DFT results

According to HSE06, interstitial O near the interface of Al2O3 on Ga-terminated GaAs(001) (6.2 Å into the amorphous Al2O3 from interface 1, the upper cation-terminated (001) face of GaAs against Al2O3, bonded to 1 Al + 1 O at charge 0, bonded to 3 Al at charge -2) (remark: one site in one model) has a net spin polarization N↑ − N↓ in charge state 0 of 0.00 Bohr magnetons, a d(O–O), shortest bond of the O atom, q = 0 of 1.422 Å and an IAO atomic charge of O for the defect in charge state 0 of -0.46 e. At the HSE06 level, interstitial O near the interface of SiO2 on 4H-SiC(1-100) (0.1 Å into the amorphous SiO2 from interface 2, bonded to 3 Si at charge +2, bonded to 2 Si at charge -2) (remark: one site in one model; its rebonding leaves an atom further out short of a bond; its depth differs with its charge) shows a net spin polarization N↑ − N↓ in charge state -2 of 0.00 Bohr magnetons, a shortest bond distance from the O atom, to a neighbouring Si, charge state -2 of 1.588 Å and an IAO atomic charge of O for the defect in charge state -2 of -0.94 e.